DFT results

GdThTe$_{6}$ (space group No. 6) was studied in r2SCAN+rVV10, where its shear modulus equals 8 GPa and its elastic modulus equals 22 GPa.
Within r2SCAN+rVV10, Ca$_{2}$SnBr$_{6}$ (space group No. 166) is found to have a shear modulus of 8 GPa and an elastic modulus of 21 GPa.
Within r2SCAN+rVV10, α-diplatinum silicide is found to have a shear modulus of 78 GPa and an elastic modulus of 211 GPa.
WSb7Te16F48 (space group P1) was studied in r2SCAN+rVV10, where its shear modulus equals 7 GPa and its elastic modulus equals 18 GPa.